Simulation summary

Calculations on Zn-site B in cubic ZnTe (in the q = +1 charge state) with GGA-PBEsol yield a d(B–Te) for the 4 closest Te atoms of 2.34 Å and a radial force constant kr between B and each of its 4 nearest Te neighbours of 3.8 eV/Å².